First-principles data

Crystal & Space group & Theory & Remark & Mixing energy relative to Al$_2$AsSb and Al$_2$AsP in the R3m structure [meV atom⁻¹] \\
\hline
monoclinic Al$_6$As$_3$Sb$_2$P & Cm & B3LYP & doubtful: it includes the strain energy of another functional's geometry & 2.983 \\